First-principles data

When the (010) surface of orthorhombic Hf5Ga (Cmmm) (film 6.5 angstroms in thickness) is calculated with r2SCAN, the mean distance to the nearest neighbour is 2.994 Å, the distance between the film's outermost nuclei is 4.148 Å and the shortest distance between two atoms is 2.994 Å. We ran r2SCAN on the (110) surface of orthorhombic Co3Cu2Al8 (Cmmm) (film 6.5 angstroms in thickness) and found that its mean distance to the nearest neighbour is 2.379 Å, its distance between the film's outermost nuclei is 4.885 Å and its shortest distance between two atoms is 2.305 Å. We ran r2SCAN on the (11-20) surface of rhombohedral Ca4Ag2InGa (R-3m) (film 10.4 angstroms in thickness) and found that its mean distance to the nearest neighbour is 3.059 Å, its distance between the film's outermost nuclei is 8.393 Å and its shortest distance between two atoms is 2.953 Å. When a (100) thin film of Ca2Ir2In (≈10-Å-thick layer with the outermost Ca substituted by Y, indices in the ordered crystal's lattice basis) is calculated with PBEsol, the mean distance to the nearest neighbour is 2.659 Å, the height between the outermost atoms is 9.210 Å and the distance from a replaced site to the nearest atom of the rest of the film is 2.831 Å.